Task: estimate the r2SCAN meta-GGA result for a silicon–titanium defect pair (Si<sub>C</sub>–Ti<sub>Si</sub>) in 4H-SiC (P6<sub>3</sub>mc, #186) (4H polytype, charge 0, C3v symmetry).
Answer: mean distance from Si to 3 Si neighbours (for the defect's Si) 2.174 Å and net spin moment 0 μB